Calculated properties

compound & space group & case & method & remark & result \\
\hline
diamond cubic Si & Fd-3m & Al$_{\mathrm{Si}}$–Ga$_{\mathrm{Si}}$ center, net spin 1 μB at charge -1 and 0 μB at charge -2 & DD-r²SCAN + one-dimensional multiphonon theory with HSE06 coupling & the pair isn't bound at some charges; such values missed their lab check badly, and real capture can be far faster & electron capture cross-section σ$_{n}$ at 300 K via direct multiphonon emission, defect charge q = -1 before capture 9.9e-18 cm² \\
beta-Ga$_{2}$O$_{3}$ & - & S$_{\mathrm{O}}$–V$_{\mathrm{Ga}}$ center, on the Ga site with 4 O neighbours at a mean 1.84 Å and the O site with 3 Ga neighbours at a mean 1.87 Å, net spin 1 μB at charge +2 and 0 μB at charge +1, in a metastable form at charge +1 & r²SCAN + one-dimensional multiphonon theory with HSE06 coupling & it has rearranged away from the named sites; one charge is never the lowest (negative U); the same atoms are lower as another defect; the host also self-traps holes; from an extrapolated curve; the repulsion is overstated; such values missed their lab check badly, and real capture can be far faster & direct non-radiative multiphonon capture cross-section for holes at 300 K, defect initially in charge state +1 7.2e-21 cm² \\
BN & F-43m & vanadium (V, which isn't a vacancy) on B's site, net spin 1 μB at charge +1 and 2 μB at charge 0 & HISS + one-dimensional multiphonon theory with HSE06 coupling & other routes probably dominate; depends on where the coupling is taken; such values missed their lab check badly, and real capture can be far faster & direct non-radiative multiphonon capture cross-section for holes at 300 K, defect initially in charge state 0 7.4e-24 cm² \\
4H-SiC & P63mc & vacancy of Si next to interstitial H, on the hexagonal site of Si, net spin 1 μB at charge 0 and 2 μB at charge -1 & HISS + one-dimensional multiphonon theory with HSE06 coupling & may be a broken-symmetry spin state; the spin is unsure; other routes probably dominate; such values missed their lab check badly, and real capture can be far faster & direct non-radiative multiphonon capture cross-section for holes at 300 K, defect initially in charge state -1 1.6e-21 cm² \\
α-Al2O3 & R-3c & N on O's site, net spin 0 μB at charge +1 and 1 μB at charge 0 & HISS + one-dimensional multiphonon theory with HSE06 coupling & the spin is unsure; a lower electronic state was found; one vibration describes it poorly; from an extrapolated curve; other routes probably dominate; such values missed their lab check badly, and real capture can be far faster & electron capture cross-section σ$_{n}$ at 300 K via direct multiphonon emission, defect charge q = +1 before capture 1.5e-15 cm² \\
InGaZnO4 & P2/m & Mg on Zn's site next to N on O's site, with its cations ordered, on the O site with 2 Ga + 2 Zn neighbours at a mean 2.03 Å, net spin 1 μB at charge +2 and 0 μB at charge +1, in a metastable form at charge +2 & DD-r²SCAN + one-dimensional multiphonon theory with HSE06 coupling & one charge is never the lowest (negative U); the pair isn't bound at some charges; from an extrapolated curve; such values missed their lab check badly, and real capture can be far faster & direct non-radiative multiphonon capture cross-section for holes at 300 K, defect initially in charge state +1 5.1e-18 cm² \\
beta-Si3N4 & P63/m & P on Si's site next to interstitial O, net spin 0 μB at charge +1 and 1 μB at charge 0, in a metastable form at charge 0 & r²SCAN + one-dimensional multiphonon theory with HSE06 coupling & the pair isn't bound at some charges; the carrier changes its orbital on the way; from an extrapolated curve; near or past the s-wave limit, so it only shows fast capture; such values missed their lab check badly, and real capture can be far faster & electron capture cross-section σ$_{n}$ at 300 K via direct multiphonon emission, defect charge q = +1 before capture 7.1e-13 cm² \\
wurtzite GaN & P63mc & F on N's site next to Sc on Ga's site, net spin 0 μB at charge +2 and 1 μB at charge +1 & HSE06 + one-dimensional multiphonon theory & one charge is never the lowest (negative U); one vibration describes it poorly; such values missed their lab check badly, and real capture can be far faster & direct non-radiative multiphonon capture cross-section for holes at 300 K, defect initially in charge state +1 3.4e-22 cm²; direct non-radiative multiphonon capture cross-section for holes at 150 K, defect initially in charge state +1 6e-24 cm²; direct non-radiative multiphonon capture cross-section for holes at 450 K, defect initially in charge state +1 5.4e-21 cm²; hole trapping coefficient at 300 K via direct multiphonon emission, trap charge state +1 prior to capture 3.5e-15 cm³/s; thermal activation energy of σ$_{p}$ near 300 K, hole capture by the defect in charge state +1 0.17 eV \\